DFT results

Pb$_2$SnI$_6$ (R-3m, rhombohedral) | PBE0 | computed direct band gap: 3.304 eV